According to PBEsol on rescaled r2SCAN geometries, P trapped at a vacancy of Ti in TiAlN2 (I41/amd) (P next to 3 N, one Al atom moved from its own site to a site of Ti) (remark: not checked against measurements; the small cell strains the interstitial, raising its energy; the lone vacancy reconstructs, with one Al atom moved from its own site to a site of Ti) has a vacancy trapping energy of interstitial phosphorus neglecting zero-point energy (positive when trapping is favorable) of 4.57 eV and a P–vacancy binding energy (relative to interstitial P, positive for attraction, with r2SCAN ZPE correction) of 4.59 eV.